DFT results

According to r2SCAN, a regular As-As bond with added Cl near the interface of Al₂O₃ on As-terminated In₀.₅Ga₀.₅As(001) (1.2 Å into the In0.5Ga0.5As from interface 1, the upper As-terminated (001) face of In0.5Ga0.5As against Al2O3) (remark: one site in one model; one charge is only metastable; the passivant doesn't stay bonded at the defect; includes a wider rearrangement of the stack; the same calculation in HSE06 missed its lab check) has a +1/0 trap level above the In₀.₅Ga₀.₅As valence band edge of -0.88 eV and a 0/-1 trap level above the In₀.₅Ga₀.₅As valence band edge of -0.04 eV. At the TASK level, an As vacancy near the interface of pseudomorphic In0.5Al0.5As on In0.5Ga0.5As(001) (8.1 Å into the In0.5Al0.5As from interface 2, at a site bonded to 2 Al + 2 In) (remark: one site in one model; one charge is only metastable; the defect moves or rebonds away from this site; includes a wider rearrangement of the stack; not converged with the cell's size; the same calculation in HSE06 missed its lab check) shows a -2/-3 trap level above the In₀.₅Ga₀.₅As valence band edge of 1.08 eV. At the HSE06 level, a near-interface V_In in a pseudomorphic In₀.₅Ga₀.₅As/InP(001) heterostructure (2.2 Å into the In0.5Ga0.5As from interface 1, at a site bonded to 4 As) (remark: one site in one model; one charge is only metastable; the defect moves or rebonds away from this site; this method missed its lab check) shows a +3/+1 trap level above the In₀.₅Ga₀.₅As valence band edge of -0.13 eV, a depth of the (+3/+1) level below the In₀.₅Ga₀.₅As conduction band minimum of 0.64 eV, a +3/+1 trap level above the InP valence band edge of 0.33 eV, a depth of the (+3/+1) level below the InP conduction band minimum of 0.99 eV, a +2/+1 trap level above the In₀.₅Ga₀.₅As valence band edge of -0.40 eV and a depth of the (+2/+1) level below the In₀.₅Ga₀.₅As conduction band minimum of 0.92 eV.